| Crystal | Case | Functional | Remark | A$_{iso}$(⁵³Cr) [MHz] | Anisotropic hyperfine constant b of ⁵³Cr (A∥ = a + 2b) [MHz] |
|---|---|---|---|---|---|
| w-aluminum nitride | substitutional Cr on the Al site (CrAl), charge 0, spin 3/2, about Cs symmetry, nucleus: Cr with 4 N at 1.95 to 1.98 Å, part of the defect and with the most spin | PBEsol on HSE06 geometries | transition-metal guests' couplings missed their lab check; the orbital term is left out, and may be large | 19.8 | 4.28 |